| Crystal | Symmetry | Method | Remark | Mixing enthalpy with respect to P63/mmc FeCoPt and P63/mmc FeNiPt [meV per atom] |
|---|---|---|---|---|
| Fe4Co3NiPt4 | Imm2 | GAM | doubtful: it includes the strain energy of another functional's geometry | 0.433 |